Computed values

Calculations on the (Ga_{Al}–V_{O}) defect complex in θ-alumina (lowest-energy structure taken separately for each charge) with r2SCAN (remark: not checked against measurements) yield a relaxation volume in charge state -1 with the Fermi level at the valence band maximum of 2.7 Å3 and a ΔV_rel (q = -1, E_F = E_C) of -4.5 Å3.
With DD-r2SCAN, we obtain for the (Si_{C}–Si_{C}) defect complex in 4H-silicon carbide (lowest-energy structure taken separately for each charge) (remark: not checked against measurements) a relaxation volume in charge state +2 with the Fermi level at the valence band maximum of 26.8 Å3, a ΔV_rel (q = +2, E_F = E_C) of 27.7 Å3, a rate of change of the formation energy with equibiaxial tensile strain in (001), charge +2, Fermi level at the top of the valence band of -617 meV/%, a rate of change of the formation energy with uniaxial-stress tensile strain along [100], q = +2, Fermi energy at the valence band edge, lowest value over orientations of -357 meV/% and a strain coefficient of the formation energy (tension positive) for uniaxial loading along [100] with free lateral relaxation, most positive over orientations, charge +2, Fermi level at E_V of -25 meV/%.
Calculations on the (S_{N}–V_{Ga}) defect complex in wurtzite gallium nitride (lowest-energy structure taken separately for each charge) with HSE06 (remark: not checked against measurements) yield an Ω_rel at q = 0 of 9.4 Å3, a biaxial strain coefficient of the formation energy, (001) plane, tensile strain positive, charge state q = 0 of -168 meV/%, a minimum ∂E_form/∂ε over orientations, uniaxial tension along [100] with lateral relaxation, charge state 0 of -72 meV/% and a rate of change of the formation energy with uniaxial-stress tensile strain along [100], q = 0, highest value over orientations of -28 meV/%.
Calculations on La on Hf's site next to La on Hf's site in HfO2 (Pca21) (in its lowest form at each charge) with HSE06 (remark: not checked against measurements) yield an Ω_rel at q = 0 of 27.2 Å3, a biaxial strain coefficient of the formation energy, (001) plane, tensile strain positive, charge state q = 0 of -497 meV/% and a slope of defect formation energy vs. axial tensile strain, uniaxial stress in the [100] direction, q = 0 of -140 meV/%.